Compound, Space group, Method, E_f [eV per atom]
BaAgSi, P2_13, PET-MAD-S 1.6 (machine-learned potential), -0.4